Simulation summary

We ran DFT-HSE06 on F on C's site next to Ti on Si's site in 4H-SiC (P63mc) (in its lowest form at each charge) (remark: not checked against measurements) and found that its relaxation volume ΔV$_{rel}$ of the 0 charge state is 9.6 Å3, its strain derivative of the formation energy in charge state 0 under tensile biaxial strain in the (001) plane is -13 meV/%, its rate of change of the formation energy with uniaxial-stress tensile strain along [100], q = 0, lowest value over orientations is -8 meV/% and its strain derivative of the defect formation energy for uniaxial stress along [100] (tensile strain positive), charge state 0, maximum over defect orientations is -4 meV/%.